Computed values

DFT (r2SCAN) run on InTl₂YBr₆ [R3, no. 146], Pb on the Tl site (site 2 of 2), sublattice concentration 1/6 finished: substitutional energy = 1.6 eV
DFT (r2SCAN) run on ordered TiV₂Mo₀.₅W₀.₅Si₂ [Cm, no. 8] finished: ΔE_f = -0.3 eV atom⁻¹
DFT (r2SCAN) run on Co₅Zr [F4̄3m, no. 216], neutral antisite Co on the Zr sublattice, 24-atom supercell, Co-rich conditions finished: formation enthalpy = 1.2 eV
DFT-LDA run on Mo₂WSn₂S₁₀ [P1, no. 1] finished: theoretical widest band gap in the vicinity of the Fermi level = 0.309 eV, theoretical occupied-unoccupied gap = 0.309 eV
hybrid DFT (HSE06) run on WTa₄C₅ [C2/m, no. 12], (100)-oriented surface, slab thickness = 13.5 Å finished: E_vac − E_F = 4.2 eV
PBEsol+D3(BJ) run on ordered Sn₀.₅Si₂.₅N₄ [Pm, no. 6] finished: hole effective mass (harmonic mean over directions) = 1.614 mₑ, ΔH_mix relative to Si₃N₄ (P63/m) and Sn₃N₄ (P63/m) = 90.31 meV/atom
DFT (r2SCAN) run on In4Al3N7 [Imm2] finished: cell volume per atom = 13 A^3/atom
mBEEF run on Bi₂Se₃ [P2₁/m, no. 11], (100)-oriented surface, slab thickness = 14.4 Å finished: CBM depth below vacuum = 4.6 eV
DFT (r2SCAN) run on GaPd₂Ba [Pmmn, no. 59], neutral missing Ba atom, 32-atom supercell finished: average outward breathing displacement of the defect's nearest neighbours = 0.027 angstrom, largest displacement of a host atom = 0.169 angstrom
r2SCAN+rVV10 run on GaMo₂C MAX phase, Ru on the Mo site, sublattice concentration 1/16 finished: substitutional energy = 0.7 eV
DFT (r2SCAN) run on SnSi₆C [Cm, no. 8], (010)-oriented surface, slab thickness = 3.6 Å finished: mean distance to the closest neighbouring atom = 2.070 angstrom, height difference between the highest and lowest nuclei in the film = 3.877 angstrom, minimum interatomic distance = 1.789 angstrom
DFT (r2SCAN) run on ZnPt₅Mn₂ [Pbam, no. 55], (100)-oriented surface, slab thickness = 8.1 Å finished: mean distance to the closest neighbouring atom = 2.606 angstrom, height difference between the highest and lowest nuclei in the film = 7.531 angstrom, minimum interatomic distance = 2.528 angstrom
MACE-MPA-0 (machine-learned potential) run on V₂NbTa₂N₅ [P3m1, no. 156], Mo on the vanadium site (site 1 of 2), sublattice concentration 1/8 finished: substitutional energy = 1.0 eV
DFT (PBEsol) run on TaHfSi, (001) slab, ~7 Å thick, indexed on the ordered crystal's axes, outermost Hf replaced by Zr finished: density of states within about 0.2 eV of the Fermi energy = 0.702 states/eV per atom
DFT (PBEsol) run on VK₂Br₆, (111) slab, thickness: approx. 12 Å, indexing: ordered cell finished: total magnetic moment per atom = 0.1 μB/atom
DFT-LDA run on NH₄At [P4̄3m, no. 215] (remark: doubtful: it includes the strain energy of another functional's geometry) finished: ΔE_f = -0.7 eV atom⁻¹
PET-MAD-S 1.6 (machine-learned potential) run on B5As3Sb2 [C2] finished: ΔE_f = 0.1 eV atom⁻¹
DFT (r2SCAN) run on GaNiCr₄S₈ [I4̄m2, no. 119], neutral missing S atom (next to 3 Cr and 1 Ni), 28-atom supercell (remark: doubtful: the cells may be in different spin or electronic states, so their differences needn't come from the stated change) finished: density of states within about 0.4 eV of the Fermi energy = 0.236 states/eV per atom, spin polarization near the Fermi level = 84.54 %
vdW-DF2 run on ZnSrBa₂ [P4mm, no. 99], (110)-oriented surface, slab thickness = 11.4 Å finished: theoretical bandgap energy = 0.0 eV
rVV10 run on MoReS3Te [Pmn21], sheet, 4 layers finished: cleavage energy = 0.5 J/m2
hybrid DFT (HSE06) run on Pt₃GeBi₅ [P31m, no. 157], (101̄0)-oriented surface, slab thickness = 17.1 Å (remark: doubtful: it includes the strain energy of another functional's geometry) finished: γ_surf = 0.6 J/m2
SOGGA run on C15 TiCo2 [Fd-3m], Y substituting for Ti, 1 in 8 finished: density of states within about 0.4 eV of the Fermi energy = 1.349 states/eV per atom
DFT (PBEsol) run on orthorhombic InS finished: ΔE_f = -0.5 eV atom⁻¹ [measured: formation enthalpy = -133.9 kJ/mol (298 K)]
DFT (PBEsol) run on GaAl3P4 [Amm2], neutral P vacancy (next to 4 Al), 32-atom cell (remark: doubtful: the moment doesn't fit the electron count, so bands are partly filled on this k-mesh) finished: net spin magnetisation per cell = 0.865 μ_B, largest atomic spin magnetic moment = 0.056 μ_B